First-principles data

Within r2SCAN+rVV10 shifted to the HSE06 gap, C₁₆H₂₀S₂Si₂ [No. 14] is found to have a Abbe number of 5.5.